CrRbO₂ (space group #194) by r²SCAN+U (remark: the magnetic order is undecided) => site magnetic moment (max.) 2.53 Bohr magnetons, magnetisation μ0M 0.00 T, energetic preference for ferromagnetism over the lowest-lying alternative ordering 0.0 meV per magnetic atom